First-principles data

formula  case  theory  remark  result
Cl-passivated Si(100)-2×1 with each dimer atom bonded to one Cl  reaction MoCl5 → MoCl4(Cl)* + Cl* (in which the surface's Si-Cl bond parts, with what it took from the surface in brackets), 1.18 nm² periodic slab model  HSE06-D3(BJ)//r2SCAN+rVV10  r2SCAN+rVV10 missed its lab check on barriers  activation energy from the adsorbed state 0.81 eV; apparent activation energy relative to the separated reactants 0.29 eV
amorphous Ta2O5 with 4.7 OH per nm², carrying the product of O-H* + Ru(EtCp)(dmpd) → O-Ru(EtCp)* + Hdmpd  reaction Ru(EtCp)* + H2 → RuH* + EtCpH, 1.27 nm² cell  ωB97M-V//r2SCAN+rVV10  not checked against measurements; a bond of the adsorbed molecule is much longer than in the gas; from a constrained structure, not a true saddle; one patch of a glass that a learned potential made; the precursor's own reaction is doubtful; the slab has a lower form  activation energy from the adsorbed state 0.90 eV
amorphous InGaZnO4 surface bearing 6.9 OH groups per nm²  reaction O-H* + MoOCl4 → O-MoOCl3* + HCl, 1.16 nm² periodic slab model  ωB97M-V//r2SCAN+rVV10  r2SCAN+rVV10 missed its lab check on barriers; a higher saddle may lie on the way; an unconfirmed saddle; includes a rearrangement of the surface; one patch of a glass that a learned potential made; the adsorbed molecule has a nearly broken bond; the slab has a lower form  activation energy from the adsorbed state 1.92 eV
W(110) with a (2×1) overlayer of 0.5 ML O in threefold hollow sites  reaction C3H9Si* → CH3* + C2H6Si* at a full inhibitor layer of (dimethylamino)trimethylsilane (bound by SiMe3(NMe2) → SiC3H9* + C2H6N*; 1.2 per nm²), 1.70 nm² periodic slab model  r2SCAN+rVV10  this method missed its lab check on layers' densities and losses  E_a 1.88 eV
bare TiN(100)  reaction C8H11O2Si* + H2 → C8H12O2Si + H* at a full inhibitor layer of trimethoxy(phenyl)silane (bound by SiPh(OMe)3 → SiC8H11O2* + CH3O*; 1.1 per nm²), 1.78 nm² cell  optB88-vdW//r2SCAN+rVV10  r2SCAN+rVV10 missed its lab check on layers' densities and losses; its electronic state is in doubt; other bonds change too  activation energy from the adsorbed state 2.16 eV; apparent activation energy relative to the separated reactants 2.02 eV; reaction energy from the separated reactants to the adsorbed products 1.40 eV; byproduct desorption energy, E_des 1.07 eV
clean Mo(110)  reaction C3H4F3S* → C3H3F3 + SH* at a full inhibitor layer of CF3C2H4SH (bound by CF3C2H4SH → C3H4SF3* + ½ H2; 5.9 per nm²), 1.54 nm² periodic slab model  r2SCAN+rVV10  this method missed its lab check on layers' densities and losses; from a constrained structure, not a true saddle; the products lie above the transition state; the saddle may be that of another motion  E_a 1.17 eV
amorphous Si3N4 surface with 4.3 F atoms and 4.3 NH groups per nm²  reaction Ru(EtCp)2 → Ru(EtCp)* + EtCp* (opening one of the surface's Si-N bonds; Ru(EtCp)2 = bis(ethylcyclopentadienyl)ruthenium), 1.16 nm² periodic slab model  ωB97M-V//r2SCAN+rVV10  r2SCAN+rVV10 missed its lab check on barriers; crowded by its periodic images; its edge-sharing tetrahedra may be unusually reactive; one patch of a glass that a learned potential made; the slab has a lower form  activation energy from the adsorbed state 3.15 eV
Cu2O(100) with 5.6 bridging OH per nm² (a model of copper's native oxide), carrying the product of Ru(C6H6)(chd) → C12H13Ru* + H* (by C-H scission, and then H2O leaves to the gas, taking the surface's OH with it)  reaction Ru(chd)(C6H5)* + H2 → Ru(C6H5)(H2)* + chd (with the co-reactant's H-H bond parted), 1.43 nm² cell  HSE06-D3(BJ)//r2SCAN+rVV10  not checked against measurements; a higher saddle may lie on the way; a lower path may exist; an unconfirmed saddle; the precursor's own reaction is doubtful; the saddle may be that of another motion  activation energy from the adsorbed state 1.27 eV; apparent activation energy relative to the separated reactants 1.15 eV
wurtzite-type CoO(0001) surface with a bridging OH coverage of 5.7 nm⁻² (model of the native oxide of Co)  reaction O-H* + RuCpEt(CO)2 → O-RuEt(CO)2* + CpH (RuCpEt(CO)2 = dicarbonyl(cyclopentadienyl)(ethyl)ruthenium), 1.40 nm² periodic slab model  optB88-vdW//r2SCAN+rVV10  r2SCAN+rVV10 missed its lab check on barriers; this method nearly closes the oxide's gap  activation energy from the adsorbed state 0.97 eV; apparent activation energy relative to the separated reactants 0.17 eV
amorphous MoO3 with 4.1 OH per nm² (a model of molybdenum's native oxide), carrying the product of Ru(cymene)(chd) → Ru(cymene)* + chd  reaction Ru(cymene)* + H2 → Ru(H2)* + cymene, 1.46 nm² periodic slab model  HSE06-D3(BJ)//r2SCAN+rVV10  not checked against measurements; a lower path may exist; from a constrained structure, not a true saddle; includes a rearrangement of the surface; one patch of a glass that a learned potential made; the precursor's own reaction is doubtful  activation energy from the adsorbed state 1.32 eV
adsorbate-free amorphous Al2O3  reaction Ru(tmm)(CO)3 → RuC7H6O3* (in which its C bonds to the surface's O; Ru(tmm)(CO)3 = tricarbonyl(trimethylenemethane)ruthenium), 1.11 nm² periodic slab model  optB88-vdW//r2SCAN+rVV10  r2SCAN+rVV10 missed its lab check on barriers; one patch of a glass that a learned potential made; the adsorbed molecule has a nearly broken bond  activation energy from the adsorbed state 0.74 eV
amorphous WO3 with 4.1 OH per nm² (a model of tungsten's native oxide), carrying the product of MoF6 → MoF5* + F*  reaction MoF5* + H2 → MoHF4* + HF, 1.46 nm² periodic slab model  HSE06-D3(BJ)//r2SCAN+rVV10  not checked against measurements; a higher saddle may lie on the way; an unconfirmed saddle; one patch of a glass that a learned potential made; the precursor's own reaction is doubtful  activation energy from the adsorbed state 1.58 eV; apparent activation energy relative to the separated reactants 1.46 eV
amorphous HfO2 surface with 6.7 OH groups per nm² after bis(tert-butylimido)bis(dimethylamido)molybdenum reacts with O-H* to form O-Mo(NtBu)2(NMe2)* and release dimethylamine  reaction Mo(NtBu)2(NMe2)* + H2 → MoH(NtBu)(NHtBu)(NMe2)*, 2.39 nm² periodic slab model  HSE06-D3(BJ)//r2SCAN+rVV10  not checked against measurements; one patch of a glass that a learned potential made; other bonds change too; the reference surface relaxed to a lower form  activation energy from the adsorbed state 1.48 eV; apparent activation energy relative to the separated reactants 1.38 eV; reaction energy from the separated reactants to the adsorbed products 0.00 eV
bare cubic TaN(100), distorted  reaction Ru(EtCp)2 → Ru(EtCp)* + EtCp* (Ru(EtCp)2 = bis(ethylcyclopentadienyl)ruthenium), 1.54 nm² cell  RPBE//r2SCAN+rVV10  r2SCAN+rVV10 missed its lab check on barriers; a higher saddle may lie on the way; a structure isn't fully relaxed; its electronic state is in doubt; the ideal slab's distortion is peculiar to this cell; the saddle may be that of another motion  activation energy from the adsorbed state 1.51 eV; apparent activation energy relative to the separated reactants 2.07 eV
methylated amorphous SiO2 (a model of SiOCH), with 2.8 Si-CH3 and 1.4 OH per nm², carrying the product of O-H* + Ru(dmpd)2 → O-Ru(dmpd)* + Hdmpd  reaction Ru(dmpd)* + H2 → RuH(dmpd)* + H* (with that H on an atom that held the fragment), 1.45 nm² cell  optB88-vdW//r2SCAN+rVV10  not checked against measurements; one patch of a glass that a learned potential made; the precursor's own reaction is doubtful; the slab may have a lower form  activation energy from the adsorbed state 1.13 eV; apparent activation energy relative to the separated reactants 0.62 eV; reaction energy from the separated reactants to the adsorbed products 0.53 eV
bare (001) face of TiSi2 in the C54 structure (Strukturbericht notation)  reaction Ru(C6H6)(chd) → C12H13Ru* + H* (by C-H scission; Ru(C6H6)(chd) = (benzene)(1,3-cyclohexadiene)ruthenium), 1.57 nm² periodic slab model  rev-vdW-DF2//r2SCAN+rVV10  r2SCAN+rVV10 missed its lab check on barriers; a higher saddle may lie on the way; the adsorbed molecule has a nearly broken bond; the slab has a lower form  activation energy from the adsorbed state 0.64 eV
clean Rh(111)  reaction Ru(EtCp)2 → C14H17Ru* + H* (by C-H scission; Ru(EtCp)2 = bis(ethylcyclopentadienyl)ruthenium) at a full inhibitor layer of (dimethylamino)trimethylsilane (bound by SiMe3(NMe2) → SiC5H14N* + ½ H2; 2.0 per nm²), less one molecule per cell,, 0.99 nm² periodic slab model  rev-vdW-DF2//r2SCAN+rVV10  not checked against measurements; crowded by its periodic images; its electronic state is in doubt; r2SCAN+rVV10's magnetism here may be an artefact  activation energy from the adsorbed state 0.67 eV
Si0.5Ge0.5(100)-(2×1), with one H on each dimer atom  reaction MoOCl4 → MoOCl3* + Cl* (opening one of the surface's Si-Ge bonds), 1.22 nm² cell  rev-vdW-DF2//r2SCAN+rVV10  r2SCAN+rVV10 missed its lab check on barriers; a lower path may exist; a spin crossing wasn't calculated; a structure isn't fully relaxed; an electron probably moves on adsorption; its electronic state is in doubt; one random arrangement of the alloy; other bonds change too  activation energy from the adsorbed state 0.89 eV
bare Ge(100), with buckled dimers (p(2×2))  reaction Si3H8 → SiH(SiH3)2* + H*, 1.28 nm² cell  optB88-vdW//r2SCAN+rVV10  r2SCAN+rVV10 missed its lab check on barriers; a lower path may exist  activation energy from the adsorbed state 0.56 eV; apparent activation energy relative to the separated reactants -0.12 eV
AlN(0001), with NH2 on three in four of the top Al atoms and NH3 on the rest, carrying the product of Mo(cht)(CO)3 → Mo(cht)(CO)2* + CO  reaction Mo(cht)(CO)2* + H2 → Mo(cht)(CO)(H2)* + CO, 1.00 nm² periodic slab model  optB88-vdW//r2SCAN+rVV10  not checked against measurements; the ligand could probably leave far faster unaided; the polar slab has an unscreened field  activation energy from the adsorbed state 1.95 eV; apparent activation energy relative to the separated reactants 1.83 eV
clean Cu(111)  reaction Mn(iPr-amd)2 → C16H33MnN4* + H* (by C-H scission; Mn(iPr-amd)2 = bis(N,N'-diisopropylacetamidinato)manganese), 1.48 nm² periodic slab model  RPBE//r2SCAN+rVV10  r2SCAN+rVV10 missed its lab check on barriers; crowded by its periodic images; the adsorbed molecule has a nearly broken bond  activation energy from the adsorbed state 1.34 eV
clean Ru(0001)  reaction C4H10N* → C4H9N + H* at a full inhibitor layer of butylamine (bound by BuNH2 → C4H10N* + ½ H2; 2.5 per nm²), 1.57 nm² periodic slab model  r2SCAN+rVV10  this method missed its lab check on layers' densities and losses  E_a 0.69 eV; reaction energy ΔE, products in the adsorbed state -0.05 eV; overall reaction energy to the desorbed, non-interacting products 1.70 eV; byproduct desorption energy, E_des 1.75 eV
clean Co(0001)  reaction Ru(acac)3 → Ru(acac)2* + acac* (Ru(acac)3 = tris(acetylacetonato)ruthenium), 1.47 nm² periodic slab model  RPBE//r2SCAN+rVV10  r2SCAN+rVV10 missed its lab check on barriers; crowded by its periodic images; from a constrained structure, not a true saddle; the adsorbed molecule has a nearly broken bond  activation energy from the adsorbed state 0.37 eV
bare β-Mo2N(001)  reaction Hf(NMe2)4 → C8H23HfN4* + H* (by C-H scission, on the surface's metal atoms; Hf(NMe2)4 = tetrakis(dimethylamido)hafnium), 1.44 nm² periodic slab model  r2SCAN+rVV10  this method missed its lab check on barriers; r2SCAN+rVV10's magnetism here may be an artefact; the slab has a lower form  activation energy from the adsorbed state 0.60 eV; apparent activation energy relative to the separated reactants -3.52 eV
NH2/OH/NH-terminated amorphous Si2N2O (1.7, 3.4 and 3.4 groups/nm², respectively)  reaction O-H* + Hf(OtBu)4 → O-Hf(OtBu)3* + tBuOH (Hf(OtBu)4 = tetrakis(tert-butoxo)hafnium), 1.18 nm² periodic slab model  ωB97M-V//r2SCAN+rVV10  r2SCAN+rVV10 missed its lab check on barriers; a lower, reacted state exists; crowded by its periodic images; its edge-sharing tetrahedra may be unusually reactive; one patch of a glass that a learned potential made; the slab has a lower form  activation energy from the adsorbed state 0.41 eV
adsorbate-free (010) face of NiSi (Miller indices referred to the Pnma cell with b shortest)  reaction Mo(CO)6 → MoC5O5* + CO*, 1.13 nm² periodic slab model  rev-vdW-DF2//r2SCAN+rVV10  r2SCAN+rVV10 missed its lab check on barriers; the slab has a lower form  activation energy from the adsorbed state 0.97 eV; apparent activation energy relative to the separated reactants -0.10 eV
clean CoSi2(111) terminated by a Si-Co-Si trilayer  reaction MoF6 → MoF5* + F*, 1.10 nm² periodic slab model  optB88-vdW//r2SCAN+rVV10  r2SCAN+rVV10 missed its lab check on barriers; a higher saddle may lie on the way; a lower path may exist; a structure isn't fully relaxed; includes a rearrangement of the surface; other bonds change too; the adsorbed molecule has a nearly broken bond; the saddle covers only part of the step; the saddle may be that of another motion  activation energy from the adsorbed state 0.03 eV
clean Pt(111)  reaction MoO2(acac)2 → MoO(acac)2* + O* (MoO2(acac)2 = bis(acetylacetonato)dioxomolybdenum), 1.67 nm² periodic slab model  rev-vdW-DF2//r2SCAN+rVV10  r2SCAN+rVV10 missed its lab check on barriers; a higher saddle may lie on the way; an unconfirmed saddle; its electronic state is in doubt  activation energy from the adsorbed state 1.18 eV; apparent activation energy relative to the separated reactants -0.57 eV
hydroxylated monoclinic ZrO2(-111), with 4.5 bridging OH per nm², carrying the product of O-H* + MoCp2H2 → O-MoH2(C5H5)* + CpH  reaction MoH2(C5H5)* + H2 → MoH3(C5H5)* + H* (with that H on an atom that held the fragment), 1.33 nm² periodic slab model  HSE06-D3(BJ)//r2SCAN+rVV10  not checked against measurements; a higher saddle may lie on the way; an unconfirmed saddle  activation energy from the adsorbed state 0.55 eV; apparent activation energy relative to the separated reactants 0.38 eV
pristine NiAl(110)  reaction Hf(NEtMe)4 → C12H31HfN4* + H* (by C-H scission; Hf(NEtMe)4 = tetrakis(ethylmethylamido)hafnium), 0.92 nm² periodic slab model  r2SCAN+rVV10  this method missed its lab check on barriers; crowded by its periodic images  activation energy from the adsorbed state 0.82 eV; apparent activation energy relative to the separated reactants -1.37 eV